Simulation summary

## CdPtF6 (space group P-31c)
r2SCAN shifted to the HSE06 gap results
onset of direct absorption at 1 per μm: 4.66 eV
calculated onset above band gap: 0.24 eV
onset of direct absorption at 10 per μm: 4.91 eV
direct absorption at 589 nm: 0.00 per μm
efficiency of an ideal solar cell 0.5 μm thick by direct absorption: 0.0 %

## GdTa3O9 (space group Pnma)
r2SCAN shifted to the HSE06 gap results
onset of direct absorption at 1 per μm: 4.73 eV
calculated onset above band gap: 0.41 eV
onset of direct absorption at 10 per μm: 5.10 eV
direct absorption at 589 nm: 0.00 per μm
efficiency of an ideal solar cell 0.5 μm thick by direct absorption: 0.0 %

## RbK2InBr4 (space group P2/m)
r2SCAN+rVV10 shifted to the HSE06 gap results
onset of direct absorption at 1 per μm: 4.02 eV
calculated onset above band gap: 0.08 eV
onset of direct absorption at 10 per μm: 4.42 eV
direct absorption at 589 nm: 0.00 per μm
efficiency of an ideal solar cell 0.5 μm thick by direct absorption: 0.0 %

## CaMg4S5 (space group #12)
r2SCAN shifted to the HSE06 gap results
onset of direct absorption at 1 per μm: 4.60 eV
calculated onset above band gap: 0.43 eV
onset of direct absorption at 10 per μm: 5.24 eV
direct absorption at 589 nm: 0.00 per μm
efficiency of an ideal solar cell 0.5 μm thick by direct absorption: 0.0 %

## LaSbS2Br2 (space group #14)
r2SCAN+rVV10 shifted to the HSE06 gap results
onset of direct absorption at 1 per μm: 3.09 eV
calculated onset above band gap: 0.10 eV
onset of direct absorption at 10 per μm: 3.51 eV
direct absorption at 589 nm: 0.00 per μm
efficiency of an ideal solar cell 0.5 μm thick by direct absorption: 3.6 %

## C12H16N2O (space group #2)
r2SCAN+rVV10 shifted to the HSE06 gap results
onset of direct absorption at 1 per μm: 3.78 eV
calculated onset above band gap: 0.03 eV
onset of direct absorption at 10 per μm: 3.80 eV
direct absorption at 589 nm: 0.00 per μm
efficiency of an ideal solar cell 0.5 μm thick by direct absorption: 0.3 %

## Cu3(TeO3)2Br2 (space group #12)
r2SCAN+rVV10 shifted to the HSE06 gap results
onset of direct absorption at 1 per μm: 3.39 eV
calculated onset above band gap: 0.34 eV
onset of direct absorption at 10 per μm: 3.43 eV
direct absorption at 589 nm: 0.00 per μm
efficiency of an ideal solar cell 0.5 μm thick by direct absorption: 1.7 %

## Y2Cu2O5 (space group C2/m)
r2SCAN shifted to the HSE06 gap results
onset of direct absorption at 1 per μm: 3.46 eV
calculated onset above band gap: 0.34 eV
onset of direct absorption at 10 per μm: 3.48 eV
direct absorption at 589 nm: 0.00 per μm
efficiency of an ideal solar cell 0.5 μm thick by direct absorption: 1.3 %